## carlinite (Tl2S)
r²SCAN+rVV10 results
rigidity modulus: 10 GPa
elastic modulus (E): 27 GPa

## α-SrTa2O6, (2 0 1)-oriented surface
r²SCAN+rVV10 results
ionization potential (IP): 6.05 eV

## Ni8TiSn7(BO3)16 [R-3, #148]
r²SCAN+U results
rigidity modulus: 93 GPa
elastic modulus (E): 237 GPa

## Zn2FeSbO6 [R3, #146]
HSE06 (on a learned potential's structures, which DFT didn't relax again where its forces were small, with any size correction from that potential's own relaxations, and in HSE06's lattice) results
remark: here with no correction for the supercell's size
HSE06 migration barrier of interstitial Cu along the lowest-energy path: 0.307 eV

## LiSr2Ge2 [P4/mbm, #127]
r2SCAN meta-GGA results
volumetric mass density: 3.81 g/cm^3
energy relative to the most stable decomposition products: 100 meV per atom
E_coh: 3.12 eV per atom
Fermi-level density of states: 0.49 per eV per atom

## Co(HCO2)2·2H2O [P2_1/c, #14], neutral O vacancy defect (VO), oxygen chemical potential at its upper limit
r²SCAN+U results
formation energy E_f: 3.71 eV

## CuAlCl4 [P-42c, #112]
TASK results
calculated Eg,dir^TASK − Eg,fund^TASK: 0.11 eV

## chalcopyrite MgSnAs2 [I-42d]
the study of doping limits (r²SCAN+rVV10, against HSE06's band edges) results
n-type Fermi-level pinning position below the conduction band edge: -0.20 eV
p-type Fermi-level pinning energy above the valence-band maximum: 0.36 eV
lower of the n-type and p-type doping limits: -0.20 eV

## chalcopyrite CuAlSe2
r²SCAN+rVV10 results
mean surface energy of the equilibrium morphology: 0.635 J/m²
proportion of the equilibrium particle surface occupied by the dominant facet type: 39 %
flatness of the equilibrium crystal habit: 1
degree of elongation of the equilibrium particle shape: 1.23
equilibrium morphology sphericity: 0.92
5 nm particle formation energy: -0.627 eV per atom

## ZrCu2Cd [Fm-3m, #225]
r2SCAN meta-GGA results
volumetric mass density: 8.58 g/cm^3
energy relative to the most stable decomposition products: 2 meV per atom
E_coh: 3.81 eV per atom
Fermi-level density of states: 0.33 per eV per atom

## Mg2InTaO6 [R3]
HSE06 hybrid DFT results
V/N: 11.2 Å³ per atom

## body-centered cubic V
r2SCAN meta-GGA results
volumetric mass density: 6.38 g/cm^3
energy relative to the most stable decomposition products: -1 meV per atom
E_coh: 4.65 eV per atom
Fermi-level density of states: 1.67 per eV per atom
experiment: density 6.1 g/cm³ (bcc), cohesive energy 123 kcal/mol (298 K)

## YScO3 [Pnma]
r²SCAN+rVV10 results
bulk elastic modulus: 183 GPa

## α-Ti [P63/mmc], (10-11) surface
r2SCAN meta-GGA results
E_vac − EF: 3.97 eV
experiment: Ti (P63/mmc): work function 4.1 eV (approximate value, photoelectric threshold)

## La4Ni3Ru [Pmm2, #25]
r2SCAN meta-GGA results
ΔEf: -0.25 eV per atom

## BeCdSi2P4 [I-4, #82]
r²SCAN+rVV10 results
rigidity modulus: 55 GPa
elastic modulus (E): 139 GPa

## Ni8ZnSi2 [Immm, #71], (1 0 0)-oriented surface, without spin polarization
r2SCAN meta-GGA results
specific surface energy: 2.22 J/m²

## FeCo4Al [P3m1, #156]
r2SCAN meta-GGA results
calculated Eg: 0.00 eV

## Ra4GeSiS8 [Pmc2_1, #26], K incorporated on the Ra sublattice (KRa)
the study of a defect (r²SCAN+rVV10, against HSE06's band edges, with one trapped carrier's self-interaction removed) results
peak position of the acceptor luminescence band: 2.12 eV
formation energy of the defect with the Fermi level at mid-gap, under growth conditions that favour it: -0.33 eV

## NaPt2Se3 [P6_3mc, #186]
r²SCAN+rVV10 results
bulk elastic modulus: 42 GPa

## ScCo2Si2 [I4/mmm, #139], (1 0 5)-oriented surface, without spin polarization
r2SCAN meta-GGA results
specific surface energy: 2.08 J/m²

## MgIn2N2 [R-3m]
r2SCAN meta-GGA results
ΔE for the lowest-energy site swap of two unlike atoms: 1.05 eV

## NaBa4CuO4(CO3)2 [I-42m, #121]
HSE06 hybrid DFT results
ΔEf: -2.15 eV per atom

## YGaN2 [Pna2_1, #33]
r2SCAN meta-GGA results
r2SCAN electronic dielectric constant: 5.91

## La2AlTe [Cmcm, #63]
r²SCAN+rVV10 results
volumetric mass density: 5.60 g/cm^3
energy relative to the most stable decomposition products: 36 meV per atom
E_coh: 4.80 eV per atom
Fermi-level density of states: 0.54 per eV per atom

## CsErCdTe3 [Cmcm, #63]
r²SCAN+rVV10 results
degree of elongation of the equilibrium particle shape: 1.05
flatness of the equilibrium crystal habit: 1.583
proportion of the equilibrium particle surface occupied by the dominant facet type: 30 %
mean surface energy of the equilibrium morphology: 0.39 J/m²
5 nm particle formation energy: -1.167 eV per atom
equilibrium morphology sphericity: 0.88

## Li3SbS4 [Pmn2_1, #31]
HSE06 hybrid DFT results
calculated smallest direct gap: 3.42 eV
calculated SOC-corrected band gap: 3.33 eV

## La3ScO6 [R-3, #148], (21-34)-oriented surface
r2SCAN meta-GGA results
ionization potential (IP): 4.30 eV

## Y16Mo15O48Se [P-1, #2]
r²SCAN+U results
ΔEf: -2.89 eV per atom

## VCo2Ni [R-3m]
r2SCAN meta-GGA results
net magnetization: 0.28 Bohr magnetons per atom

## GdNiSb2 [P4/nmm], (001) surface
r2SCAN meta-GGA results
E_vac − EF: 4.73 eV

## CuSbAs2 [I-42d, #122]
r2SCAN meta-GGA results
net magnetization: 0.00 Bohr magnetons per atom